Formula  System  Method  Remark  Vibrational zero-point energy [eV]
gaseous As(OEt)2⁺  singlet, cation of: diethoxoarsenic  ωB97X-D3(BJ)  -  3.887
gaseous ZnEt2(py)  name: diethyl(pyridine)zinc  ωB97X-D3(BJ)  -  6.009
gaseous AlMe2(OtBu)⁺  doublet, cation of: (tert-butoxo)dimethylaluminium  ωB97X-D3(BJ)  -  5.346
gaseous Mo(MeCp)(CO)2⁺  triplet, cation of: dicarbonyl(methylcyclopentadienyl)molybdenum  ωB97X-D3(BJ)  a ground state's spin is unsure  3.526